With r2SCAN meta-GGA, we obtain for tetragonal Ga2Co5V (I4/mmm, #139) a plasma frequency of 3.31 eV, a rms Fermi velocity of 2.81 ×10⁵ m/s, a resistivity times mean free path of 16.2 ×10⁻¹⁶ Ω m², a lowest plasma frequency of 2.40 eV, a highest plasma frequency of 3.69 eV and a resistivity times mean free path along best axis of 13.1 ×10⁻¹⁶ Ω m².
Calculations on Ag2Au3In2 (C2/m) with r2SCAN meta-GGA yield a plasma frequency of 6.70 eV, a rms Fermi velocity of 11.0 ×10⁵ m/s, a resistivity times mean free path of 12.6 ×10⁻¹⁶ Ω m², a lowest plasma frequency of 6.29 eV, a highest plasma frequency of 7.44 eV and a resistivity times mean free path along best axis of 10.9 ×10⁻¹⁶ Ω m².
Calculations on rhombohedral ReAgBr6 (R-3, #148) with r2SCAN+rVV10 yield a plasma frequency of 1.18 eV, a rms Fermi velocity of 1.91 ×10⁵ m/s, a resistivity times mean free path of 70.6 ×10⁻¹⁶ Ω m², a lowest plasma frequency of 1.13 eV, a highest plasma frequency of 1.28 eV and a resistivity times mean free path along best axis of 60.8 ×10⁻¹⁶ Ω m².
With r2SCAN meta-GGA, we obtain for AgMnOSe (P4/nmm) a plasma frequency of 1.92 eV, a rms Fermi velocity of 3.17 ×10⁵ m/s, a resistivity times mean free path of 45.9 ×10⁻¹⁶ Ω m², a lowest plasma frequency of 0.38 eV, a highest plasma frequency of 2.34 eV and a resistivity times mean free path along best axis of 31.1 ×10⁻¹⁶ Ω m².